Calculated properties

DFT-HSE06 gives ordered Hf<sub>0.25</sub>Ti<sub>0.75</sub>O<sub>2</sub> (#13) a calculated VBM–CBM gap of 4.5 eV.
GW (G0W0@r2SCAN) predicts that CdCN2 (R-3m) (start: r²SCAN) has a calculated VBM–CBM gap of 4.2 eV.
DD-RSH-CAM with spin-orbit coupling gives Na<sub>3</sub>GeTe<sub>3</sub> (#14) a calculated VBM–CBM gap of 2.5 eV.
DFT-HSE06 gives hexagonal zinc sulfide a calculated VBM–CBM gap of 3.4 eV. Measurements on it find a band gap of 3.91 eV (2H, 2 K, gap at Gamma).
r2SCANh gives AuMnO<sub>2</sub> (#12) a calculated VBM–CBM gap of 1.1 eV.
DFT-HSE06 predicts that Bi<sub>6</sub>O<sub>8</sub>S (#148) has a calculated VBM–CBM gap of 2.9 eV.
r2SCANh predicts that Be8Ge7CAs4P12 (P1) has a calculated VBM–CBM gap of 1.5 eV.
DFT-r2SCAN gives Sn<sub>6</sub>Mn<sub>6</sub>Mg (#191) a calculated VBM–CBM gap of 0.0 eV.
DFT-HSE06 predicts that ordered CaZr<sub>0.5</sub>Ti<sub>0.5</sub>SiO<sub>5</sub> (#2) has a calculated VBM–CBM gap of 5.1 eV.
DFT-HSE06 predicts that MoSe (P63/m) has a calculated VBM–CBM gap of 0.0 eV.
DD-RSH-CAM with spin-orbit coupling gives NbBa<sub>2</sub>N<sub>3</sub> (#15) a calculated VBM–CBM gap of 3.3 eV.
DFT-HSE06 predicts that Zr<sub>9</sub>O<sub>2</sub>N<sub>4</sub> (#165) has a calculated VBM–CBM gap of 0.0 eV.
DFT-r2SCAN predicts that Y4Ga2N (I4/mmm) has a calculated VBM–CBM gap of 0.0 eV.
DFT-HSE06 predicts that BiNaO<sub>2</sub> (#15) has a calculated VBM–CBM gap of 1.9 eV.
DFT-HSE06 gives ordered Mg<sub>0.5</sub>Zn<sub>0.5</sub>S (#115) a calculated VBM–CBM gap of 3.8 eV.
DFT-HSE06 predicts that VRh<sub>15</sub>Co<sub>8</sub>S<sub>32</sub> (#166) has a calculated VBM–CBM gap of 1.4 eV.
DD-r2SCANH with spin-orbit coupling predicts that AgMgF3 (Pnma) has a calculated VBM–CBM gap of 6.8 eV.
DFT-HSE06 predicts that Sn<sub>2</sub>Sr<sub>5</sub>P<sub>6</sub> (#55) has a calculated VBM–CBM gap of 1.0 eV.
DFT-HSE06 gives ZrPbO<sub>4</sub> (#18) a calculated VBM–CBM gap of 2.7 eV.
DFT-r2SCAN predicts that GaGeO<sub>3</sub> (#162) has a calculated VBM–CBM gap of 2.9 eV.
DD-r2SCANH with spin-orbit coupling predicts that LaHSiO<sub>3</sub> (#190) has a calculated VBM–CBM gap of 7.1 eV.
DFT-r2SCAN predicts that CdGeN<sub>2</sub> (cadmium germanium nitride) (#26) has a calculated VBM–CBM gap of 0.7 eV.
DFT-r2SCAN predicts that PdNb<sub>2</sub>Ta<sub>2</sub> (#139) has a calculated VBM–CBM gap of 0.0 eV.
DFT-HSE06 predicts that CdCu<sub>2</sub>GeTeSe<sub>3</sub> (#8) has a calculated VBM–CBM gap of 0.8 eV.